gaseous In(allyl)3⁺ (doublet, cation of: tris(allyl)indium) was studied in ωB97X-D3(BJ), where its net atomic charge of indium in the Hirshfeld scheme equals 0.69 e, its least positive Hirshfeld charge on one allyl ligand equals 0.00 e, its most positive Hirshfeld charge on one allyl ligand equals 0.31 e, its Hirshfeld spin on In equals 0.08, its lowest Hirshfeld spin population on one allyl ligand equals 0.01 and its highest Hirshfeld spin population on one allyl ligand equals 0.9.
Within ωB97X-D3(BJ), gaseous InMe2(NC4H8) (name: dimethyl(pyrrolidino)indium) is found to have a net atomic charge of indium in the Hirshfeld scheme of 0.59 e, a Hirshfeld charge per methyl ligand of -0.17 e and a Hirshfeld charge on the pyrrolidino ligand of -0.25 e.
gaseous InH2Me⁻ (doublet, anion of: dihydrido(methyl)indium) was studied in ωB97X-D3(BJ), where its net atomic charge of indium in the Hirshfeld scheme equals -0.15 e, its Hirshfeld charge on each terminal H atom bonded to the central In equals -0.24 e, its Hirshfeld charge of the methyl ligand equals -0.37 e, its Hirshfeld spin on In equals 0.81, its Hirshfeld spin population of each monatomic H ligand on the central In equals 0.05 and its Hirshfeld spin population on the methyl ligand equals 0.09.
gaseous In(NCO)3 (name: tris(isocyanato)indium) was studied in ωB97X-D3(BJ), where its net atomic charge of indium in the Hirshfeld scheme equals 0.95 e and its Hirshfeld charge on each isocyanato ligand equals -0.32 e.
gaseous InEt3⁻ (doublet, anion of: triethylindium) was studied in ωB97X-D3(BJ), where its net atomic charge of indium in the Hirshfeld scheme equals 0.12 e, its net charge on each ethyl moiety from Hirshfeld population analysis equals -0.38 e, its Hirshfeld spin on In equals 0.73 and its Hirshfeld spin population on each ethyl ligand equals 0.09.
Within ωB97X-D3(BJ), gaseous InI (name: indium monoiodide) is found to have a net atomic charge of indium in the Hirshfeld scheme of 0.30 e and a net atomic charge of iodine in the Hirshfeld scheme of -0.30 e.
Within ωB97X-D3(BJ), gaseous InCl2(OSiH3) (name: dichloro(siloxo)indium) is found to have a net atomic charge of indium in the Hirshfeld scheme of 0.75 e, a net charge on each Cl atom from Hirshfeld population analysis of -0.22 e and a Hirshfeld charge on the siloxo ligand of -0.31 e.
gaseous InH(OiPr)⁻ (singlet, anion of: hydrido(isopropoxo)indium) was studied in ωB97X-D3(BJ), where its net atomic charge of indium in the Hirshfeld scheme equals -0.15 e, its Hirshfeld charge on the terminal H atom bonded to the central In equals -0.28 e and its Hirshfeld charge q(OiPr) equals -0.57 e.